Calculated properties

Crystal; Space group; System; Functional; Energy of cleavage [J/m^2]
TaSe2; P63/mmc; two-dimensional crystal, 4-layer-thick film; PBE+D3(BJ); 0.57
4H-SnS2; -; two-dimensional crystal, 3-layer-thick film; PBE+D3(BJ); 0.34
MoWS3Se; Cm; two-dimensional crystal, layer number N = 1; PET-MAD-S 1.6+D3(BJ) (machine-learned potential); 0.50
InGaS2; R3m; sheet, 4 layers; PBE+D3(BJ); 0.31
BiSbSTe2; R3m; two-dimensional crystal, layer number N = 1; PBE+D3(BJ); 0.47
BN; P-6m2; two-dimensional crystal, 3-layer-thick film; r²SCAN+rVV10; 0.41
Cu2SO4; Fddd; two-dimensional crystal, 2-layer-thick film; PET-OMat-S+D3(BJ) (machine-learned potential); 0.59
Sb4Ga2Se6Te3; Cm; sheet, 2 layers; PBE+D3(BJ); 0.45